Calculated properties

Pu1 Ra2 S6 in P42/nmc, No. 137 / r2SCAN+rVV10 / sizes of spin moments (with spin-orbit coupling, Pu): 3.94 μB
12L-perovskite Ba4GdIr3O12 / r²SCAN / sizes of spin moments (with spin-orbit coupling, Gd): 6.77 μB